Calculated properties

formula; space group; system; theory; remark; result; experiment
NaRhTe2; P-3m1; -; PET-OMat-S (machine-learned potential); -; volume 25.7 Å³/atom; -
CaGa2S2Te2; C2; -; r2SCAN; without LO-TO splitting; top optical phonon 352 cm-1; -
YNiGe2; No. 38; -; r2SCAN; without LO-TO splitting; top optical phonon 347 cm-1; -
Zr3ZnAl2; No. 123; -; optPBE-vdW; -; volume 19.2 Å³/atom; -
ordered MgS0.25Te0.75; No. 8; +2% (001) biaxial strain; HSE06; -; calculated smallest direct gap 2.633 eV; -
ordered CuAl0.5Ga0.5SSe; No. 5; -; PBEsol; -; "highest zone-centre vibration of the computed cell 411.9 cm⁻¹; energy of mixing from CuAlSSe and CuGaSSe in the I212121 structure 1.143 meV/atom"; -
CsRbV2N4; F-43m; -; N12-SX; -; volume 17.5 Å³/atom; -
BeCdSn2Sb2As2; No. 42; -; r2SCAN; -; energy of formation -0.11 eV/atom; -
CaZn5Te6; No. 156; -; HSE06; -; calculated band gap 2.04 eV; -
Mg3SSe2; No. 71; -; HSE06; -; calculated band gap 2.89 eV; -
fcc elemental rhodium; -; -; HSE06; -; density of states within about 0.4 eV of the Fermi level 0.862 states/eV per atom; -
SrO4Br2; No. 68; -; DD-RSH-CAM; -; calculated band gap 5.52 eV; -
Rb2TiCl6 (rubidium hexachlorotitanate(IV)); No. 148; lattice fixed to that of Rb2ZrCl6; r2SCAN; -; calculated band gap 2.49 eV; -
ZnSiN2 (zinc silicon nitride); No. 160; at 10 gigapascals; PBEsol on HSE06 bands + SOC; -; "electron mobility at 300 K (mean over directions) 315.9 cm²/(V s); electron mobility at 300 K (in the basal plane) 355.7 cm²/(V s); electron mobility at 300 K (along c) 236.2 cm²/(V s); hole mobility at 300 K (mean over directions) 60.27 cm²/(V s); hole mobility at 300 K (in the basal plane) 83.02 cm²/(V s)"; -
CsRb2I3; No. 164; -; LDA; -; elastic Debye temperature 123.7 K; -
BaI2 (barium diiodide); No. 189; -; PBEsol; -; "lowest optical phonon at the zone centre (negative if imaginary) 34.67 cm⁻¹; mean electronic relative permittivity 4.686; long-wavelength refractive index (mean over directions) 2.165; birefringence (extraordinary less ordinary index) -0.036"; -
CoBiSe; Pmn21; on the lattice of CoBiTe; PBEsol; without LO-TO splitting; top optical phonon 196 cm-1; -
Ca6SnO8; Fm-3m; -; PBEsol; -; static permittivity 12.3; -
ordered Sn0.5Ge0.5Se0.75Te0.25; No. 6; uniaxial strain ∥ [010]: +4.5%; r2SCAN+rVV10; -; calculated smallest direct gap 0.759 eV; -
Lu2Ga; No. 139; -; HSE06; -; energy of formation -0.42 eV/atom; -
InSnSb; No. 156; uniaxial strain ∥ [0001]: +0.75%; LAK; -; volume 34.0 Å³/atom; -
AgIn2AsS2; No. 119; -; PBEsol; -; "shear modulus (Hill average) 18.49 GPa; Young's modulus (Hill average) 50.28 GPa; elastic constant C11 95.39 GPa; elastic constant C12 35.53 GPa; elastic constant C13 51.23 GPa; elastic constant C33 71.90 GPa"; -
ZrSiO4 (zirconium(IV) silicate); No. 186; -; PBEsol; -; lowest optical phonon at the zone centre (negative if imaginary) 18.19 cm⁻¹; -
ordered Sc0.5Ga0.5N; No. 156; uniaxial strain ∥ [1-100]: -3%; r2SCAN; without LO-TO splitting; top optical phonon 644 cm-1; -
Fr3Cs3H2F4; C2/m; -; PET-MAD-S 1.6 (machine-learned potential); -; bulk modulus 18 GPa; -
TlCu3O2; No. 3; -; MACE-MPA-0 (machine-learned potential); -; lowest optical phonon at the zone centre (negative if imaginary) 21.38 cm⁻¹; -
YMg2SbO6; No. 146; -; HSE06; -; calculated band gap 5.31 eV; -
Ba2ScZrO6; No. 225; -; r2SCAN; -; energy of formation -3.32 eV/atom; -
CsK2LiCl4; Cmmm; -; PBEsol; doubtful: the cell and its end members may not have kept one structure; energy of mixing from CsK3Cl4 and CsLi3Cl4 in the Cmmm structure -3.762 meV/atom; -
Ti2RuPdGa2; No. 187; at 12 gigapascals; HSEsol; -; calculated band gap 0.00 eV; -
In2AlGaS6; P1; -; DD-PBE0; -; calculated band gap 2.96 eV; -
zinc-blende indium monophosphide; -; sheared by +1.8% between the [001] and [110] axes; HSEsol; -; calculated band gap 1.39 eV; unstrained InP (F-43m): band gap 1.41 eV